Calculated properties

## clean Si0.75Ge0.25(001)-2×1, band of the rock of SiH2 bonded to two Si (mixed with the wag of H bonded to two Si; motion of the slab's own bonds; the higher in wavenumber of 2 such; one mode per cell) at the reacting site after the step Si2H6(g) → Si2H5* + H* (at the two atoms of one dimer (bare Si and bare Si)), 2.4 nm² cell
rev-vdW-DF2 results
remark: not checked against measurements; the product may have lower forms
out-of-plane IR intensity per cell: 2.5 km/mol

## (0001) surface of β-Si3N4 with NH2 and NH coverages of 6.0 and 6.0 nm⁻², Si atom (in Cl5Si2; bonded to 3 Cl and Si) of the adsorbed product of the step N-H* + Si2Cl6 → N-Si(SiCl3)Cl2* + HCl (SiCl3 = trichlorosilyl), coverage 0.67 per nm²
r²SCAN ΔSCF on r²SCAN+rVV10 geometries results
remark: not checked against measurements; the product may have lower forms
Si 2p3/2 XPS chemical shift referenced to the Si atom bonded to Si and 3 Cl in the free Si2Cl6 molecule: -1.76 eV
ΔBE_initial-state(Si 2p3/2) vs. Si bonded to 3 Cl and Si in Si2Cl6(g): -0.92 eV
core-hole screening contribution to the Si 2p3/2 binding energy shift with respect to Si bound to 3 Cl and another Si in gaseous Si2Cl6: -0.84 eV